r2SCAN meta-GGA run on AlGaInN₃ in P3m1, -1% biaxial strain parallel to (112̄0) finished: lowest zone-center optical phonon frequency (negative if imaginary) = 91.29 cm⁻¹, average lattice thermal conductivity at room temperature = 68.46 W/(m·K), phonon thermal conductivity perpendicular to the c-axis at room temperature = 81.88 W/(m·K), κ_L,c(300 K) = 41.60 W/(m·K), orientation-averaged phonon thermal conductivity at room temperature for isotopically pure material = 70.39 W/(m·K)
DFT-LDA run on CuRhIrSi in F4̄3m finished: enthalpy of formation = -0.48 eV/atom
r2SCAN meta-GGA run on Sc2InAlGaN5 in Cm finished: average nearest-neighbor distance around Al (CN = 6) = 2.118 Å, average nearest-neighbor distance around Ga (CN = 6) = 2.177 Å
r2SCAN+rVV10 run on ZnRu₂Y₂ in Immm, [010], [100] shear strain component = +2.4% finished: density of states N(E) averaged over approximately E_F ± 0.2 eV = 0.802 states/eV per atom, energy relative to the unstrained structure = 1.552 meV/atom, τ_shear = 1.075 GPa
GGA-PBEsol run on Ag₅Sc in P4/mmm finished: polarization-averaged intraband plasma energy = 5.555 eV, in-plane Drude plasma frequency = 5.291 eV, ω_p ∥ c = 6.049 eV, ⟨ρλ⟩ (orientational average) = 11.43 10⁻¹⁶ Ω m², product of resistivity and electron mean free path in the ab plane = 12.79 10⁻¹⁶ Ω m², ρλ along the c-axis = 9.429 10⁻¹⁶ Ω m²
rSCAN run on Os₂TiGe in Fm3̄m finished: volume per atom = 14.1 Å³/atom
r2SCAN meta-GGA run on Be3CdSe2Te2 in C2 finished: longitudinal sound velocity v_l (polycrystalline) = 4.580 km s⁻¹, transverse elastic wave velocity in the polycrystal = 2.599 km s⁻¹, Debye characteristic temperature from elastic data = 305.1 K
MACE-MPA-0 (machine-learned potential) run on MoTaN in P4/nmm (remark: without LO-TO splitting) finished: highest optical phonon frequency at Γ = 380 cm⁻¹
r2SCAN meta-GGA run on YLaLiNaTe₄ in P2/m finished: hole effective mass (harmonic mean over directions) = 0.653 m_e, highest Gamma-point phonon wavenumber of the calculated cell = 198.1 cm⁻¹, ΔH_mix relative to Li₂LaYTe₄ (P2/m) and Na₂LaYTe₄ (P2/m) = -1.772 meV/atom
HSE06 hybrid DFT run on W3PN2 in R32 finished: computed bandgap = 0.00 eV
HSE06 hybrid DFT run on BaSb₂Al₂O₇ in R32, +2.4% [112̄0] uniaxial strain, lateral dimensions fixed finished: computed bandgap = 4.50 eV
PET-MAD-S 1.6 (machine-learned potential) run on Sn₂GeSTe₂ in P3m1 finished: enthalpy of formation = -0.22 eV/atom
GGA-PBEsol run on Pd₂K₄Te₃Se in Cm (remark: doubtful) finished: static k value = 12.2
PBEsol+DMFT run on CsCl-type ruthenium monoaluminide, under uniaxial strain of -1.5% in the [111] direction finished: largest long-lived d-shell local moment in the paramagnetic state = 0.128 μB, maximum equal-time d-shell moment = 1.406 μB, quasiparticle mass renormalisation = 1.201
DFT-LDA run on CoRu2Cu in P4/mmm finished: density of states N(E) averaged over approximately E_F ± 0.4 eV = 1.324 states/eV per atom, spin polarization near the Fermi level = -6.84 %, maximum site-projected spin moment = 0.627 μB
OFR2 run on V₂HfB₆ in P6/mmm finished: density of states N(E) averaged over approximately E_F ± 0.2 eV = 0.380 states/eV per atom